Calculated properties

We ran G0W0@r2SCAN + r2SCAN relaxation energies on W at an interstitial site in c-BN (remark: a lower state may be missing; not converged with the cell's size; spin-orbit coupling matters here, and is left out; less sure for a partly filled d or f shell; a charge may not be stable; the host's gap may be too narrow; not checked against measurements) and found that its charge-state transition level (0/2-) referenced to the VBM is 5.97 eV.
When O-site N in HfO₂ in Pca2₁ (Wyckoff 4a site, coordinated by 3 Hf and 1 O, mean neighbour distance 2.21 Å) is calculated with HSE (remark: the host's gap may be too narrow; not checked against measurements), the charge-state transition level (4+/3+) referenced to the VBM is 0.84 eV, the charge-state transition level (4+/3+) under the CBM is 5.23 eV, the charge-state transition level (0/-) referenced to the VBM is 2.33 eV and the charge-state transition level (0/-) under the CBM is 3.74 eV.
We ran HSE on Ni-for-Mo substitution in a freestanding 2H-phase MoSe₂ monolayer (remark: the defect holds the carrier little better than the perfect sheet does; such values missed their lab check) and found that its charge-state transition level (-/2-) referenced to the VBM is 2.07 eV, its charge-state transition level (-/2-) under the CBM is -0.09 eV and its absolute (-1/-2) transition level (vacuum level = 0) is -3.65 eV.
When an In-vacancy complex in Si (M_tot = 1 μ_B at q = 0, M_tot = 2 μ_B at q = -1) is calculated with r²SCAN (remark: it has rearranged away from the named sites; the spin is unsure; this method missed its lab check), the charge-state transition level (0/-) referenced to the VBM is 0.47 eV and the charge-state transition level (0/-) under the CBM is 0.30 eV.
We ran r2SCAN+rVV10 on substitutional defect C_In in an unsupported InSe sheet one monolayer thick (remark: such values missed their lab check) and found that its charge-state transition level (+/0) referenced to the VBM is 0.99 eV, its charge-state transition level (+/0) under the CBM is 1.08 eV, its absolute (+1/0) transition level (vacuum level = 0) is -5.28 eV, its charge-state transition level (0/-) referenced to the VBM is 1.75 eV, its charge-state transition level (0/-) under the CBM is 0.32 eV and its absolute (0/-1) transition level (vacuum level = 0) is -4.52 eV.
We ran dielectric-dependent range-separated hybrid r2SCAN on Hf adatom on free-standing monolayer 2H-MoTe₂ (remark: the same atoms are lower as another defect; such values missed their lab check) and found that its charge-state transition level (+/0) referenced to the VBM is 1.13 eV, its charge-state transition level (+/0) under the CBM is 0.77 eV and its absolute (+1/0) transition level (vacuum level = 0) is -4.27 eV.
When substitutional Ni in C in Fd3̄m is calculated with DD-RSH-CAM (remark: less sure for a partly filled d or f shell; this method missed its lab check), the charge-state transition level (2+/+) referenced to the VBM is 0.41 eV, the charge-state transition level (2+/+) under the CBM is 5.15 eV, the charge-state transition level (+/0) referenced to the VBM is 1.51 eV, the charge-state transition level (+/0) under the CBM is 4.04 eV, the charge-state transition level (0/-) referenced to the VBM is 2.21 eV and the charge-state transition level (0/-) under the CBM is 3.35 eV. Experimentally, C (diamond, Fd-3m) has a defect level above the valence band of 3 eV (for Ni, substitutional Ni, 0/- transition (acceptor), photo-EPR).
We ran HSE on a complex of C-site Cl and F at an interstitial site in 4H-SiC (minimum-energy configuration at every charge state) (remark: its two charges lie on unlike sites or axes; not checked against measurements) and found that its charge-state transition level (2+/+) referenced to the VBM is 2.25 eV, its shift per unit pressure of the (+2/+1) defect level measured from the valence band edge, E_T − E_V is 9 meV/GPa and its d[E_C − ε(+2/+1)]/dP is -7 meV/GPa.
When a complex of N-site As and H at an interstitial site in GaN (minimum-energy configuration at every charge state) is calculated with r²SCAN (remark: not checked against measurements), the charge-state transition level (+/-) referenced to the VBM is 2.07 eV, the shift per unit pressure of the (+1/-1) defect level measured from the valence band edge, E_T − E_V is -5 meV/GPa and the d[E_C − ε(+1/-1)]/dP is 41 meV/GPa.
When interstitial O in amorphous InGaZnO4 of low density (5.53 g/cm³) (at a site where it rests at charge 0 as a peroxide ion, with O bonded to In at 2.29 Å, In at 2.29 Å, and O bonded to In at 2.12 Å, In at 2.22 Å, In at 2.31 Å) is calculated with r²SCAN (remark: a learned potential made the glass; not checked against measurements, and a related check on crystals missed; one site in one model), the charge-state transition level (0/2-) referenced to the VBM is 0.25 eV.
When substitutional Ge in t-Te is calculated with r2SCAN+rVV10 with HSE06 band edges + a hydrogenic model with r2SCAN's band mass (remark: an unsure finite-size correction; not converged with the cell's size; spin-orbit coupling matters here, and is left out; this method missed its lab check), the charge-state transition level (0/-) referenced to the VBM is 0.00 eV and the charge-state transition level (0/-) under the CBM is 0.61 eV.
We ran DD-RSH-CAM + a hydrogenic model with r2SCAN's band mass on Cu at an interstitial site in B-Ta₂O₅ (remark: a lower state may be missing; less sure for a partly filled d or f shell; this method missed its lab check) and found that its charge-state transition level (+/0) referenced to the VBM is 5.63 eV and its charge-state transition level (+/0) under the CBM is 0.03 eV.